HSE run on trigonal Sc₅AlN₆ in P3̄m1 (remark: doubtful: the step to a band edge, which was taken from another method's bands, may not hold here) finished: calculated electronic band gap = 1.04 eV